Within WC, a (010) slab of ordered Sn0.2Ge0.8S0.2Te0.8 (Cm) (4.2 Å film) is found to have a conduction band minimum below the vacuum level of 3.91 eV.
A free-standing 2D crystal of 1T-hafnium disulfide (P-3m1) (3 layers) was studied in HSE06@PBE, where its conduction band minimum below the vacuum level equals 4.84 eV.
Within DFT (PBE), a (110) slab of γ-copper(I) chloride (16.8 Å film) (remark: doubtful: the cells may differ in a second way, such as a distortion that only some of them made, so their differences needn't come from the stated change) is found to have a conduction band minimum below the vacuum level of 3.45 eV.
Within HSE06@PBE, a sheet of SnBiSbTe4 (C2/m) (1 layer) (remark: doubtful) is found to have a conduction band minimum below the vacuum level of 4.07 eV.
Within DFT (PBEsol), a (010) slab of dicopper tin trisulfide (Cc) (11.4 Å film) is found to have a conduction band minimum below the vacuum level of 4.84 eV.
The (11-20) surface of BaCd2Sb2 (P-3m1) (9.7 Å film) was studied in DFT (PBE), where its conduction band minimum below the vacuum level equals 3.14 eV.
Within DFT (PBEsol), a (11-20) slab of ordered Ga0.75Al0.25As (P3m1) (8.1 Å film) is found to have a conduction band minimum below the vacuum level of 3.77 eV.
A (100) slab of ordered Sn0.5Ge0.5O2 (P-421m) (9.2 Å film) was studied in HSE06@PBE, where its conduction band minimum below the vacuum level equals 6.07 eV.
Within rVV10, a free-standing 2D crystal of bismuth telluroiodide (P63mc) (2 layers) (remark: doubtful) is found to have a conduction band minimum below the vacuum level of 4.10 eV.
Within r2SCAN+D3(BJ), a free-standing 2D crystal of 3R-molybdenum disulphide (R3m) (3 layers) (remark: doubtful) is found to have a conduction band minimum below the vacuum level of 4.46 eV. Experiment gives MoS2 (P63/mmc) an electron affinity of 4 eV.
A free-standing 2D crystal of ordered AlSe0.5S0.5 (R3m) (3 layers) was studied in HSE06@PBE (remark: doubtful), where its conduction band minimum below the vacuum level equals 3.80 eV.
A (11-20) slab of wurtzite aluminum phosphide (P63mc) (7.7 Å film) was studied in DFT (LDA), where its conduction band minimum below the vacuum level equals 4.23 eV.
A (10-10) slab of lutetium fluoride (P-3m1) (6.7 Å film) was studied in DFT (PBEsol), where its conduction band minimum below the vacuum level equals 2.14 eV.
Within DFT (PBEsol), the (110) surface of vacancy-ordered double perovskite Cs2PtBr6 (Fm-3m) (7.5 Å film) is found to have a conduction band minimum below the vacuum level of 4.73 eV.
Within DFT (LDA), the (11-20) surface of BeGeAs2 (R3m) (7.6 Å film) is found to have a conduction band minimum below the vacuum level of 4.91 eV.
A (111) slab of cesium platinum iodide (Fm-3m) (19.5 Å film) was studied in HSE06@PBE, where its conduction band minimum below the vacuum level equals 4.57 eV.
Within DFT (PBEsol), the (100) surface of SnSi2Ge3 (I-4m2) (8.1 Å film, hydrogen-capped) is found to have a conduction band minimum below the vacuum level of 3.55 eV.
Within SCAN, a (11-20) slab of ordered Sc0.5Ga0.5N (P3m1) (6.8 Å film) is found to have a conduction band minimum below the vacuum level of 2.39 eV.
A (001) slab of rock-salt aluminum nitride (4.0 Å film) was studied in DFT (PBE), where its conduction band minimum below the vacuum level equals 1.94 eV. In the lab, AlN (wurtzite, P63mc) shows an electron affinity of 1.9 eV (298 K).
Within BLYP, a (110) slab of zinc-blende gallium nitride (8.0 Å film) is found to have a conduction band minimum below the vacuum level of 4.23 eV. As measured, GaN (wurtzite, P63mc) has an electron affinity of 4.1 eV (298 K).
A (0001) slab of 2H-germanium (16.7 Å film, hydrogen-capped) was studied in hybrid DFT (HSE06), where its conduction band minimum below the vacuum level equals 4.06 eV.
A (100) slab of lithium silver fluoride LiAgF2 (Pmn21) (6.3 Å film) was studied in DFT (PBEsol), where its conduction band minimum below the vacuum level equals 4.57 eV.
Within rSCAN, a free-standing 2D crystal of PtPBr (P3m1) (1 layer) (remark: doubtful) is found to have a conduction band minimum below the vacuum level of 4.28 eV.
Within hybrid DFT (HSE06), a (110) slab of zinc-blende mercury selenide (11.1 Å film) is found to have a conduction band minimum below the vacuum level of 4.88 eV.
Within DFT (PBE), a (010) slab of sodium manganese chloride Na2MnCl4 (Pbam) (6.0 Å film) is found to have a conduction band minimum below the vacuum level of 3.36 eV.
Within HSE06@PBE, a (010) slab of cotunnite (lead(II) chloride) (Pnma) (9.0 Å film) is found to have a conduction band minimum below the vacuum level of 3.21 eV.
A (11-20) slab of magnesium germanium nitride (P3m1) (6.4 Å film) was studied in DFT (r2SCAN), where its conduction band minimum below the vacuum level equals 3.75 eV.
Within r2SCAN+rVV10, a free-standing 2D crystal of germanium phosphide (C2/m) (1 layer) is found to have a conduction band minimum below the vacuum level of 3.92 eV.
Within DFT (PBEsol), a (11-20) slab of ordered Ga0.5Al0.5BN2 (P3m1) (5.7 Å film) is found to have a conduction band minimum below the vacuum level of 3.06 eV.
A (11-20) slab of Ba2OS (R-3m) (4.1 Å film) was studied in HSEsol, where its conduction band minimum below the vacuum level equals 1.34 eV.
The (100) surface of NaTaO3 (Cmcm) (14.4 Å film) was studied in MS2, where its conduction band minimum below the vacuum level equals 3.52 eV.
A (11-20) slab of Li3LaCSe (P3m1) (6.1 Å film) was studied in DFT (PBE), where its conduction band minimum below the vacuum level equals 2.19 eV.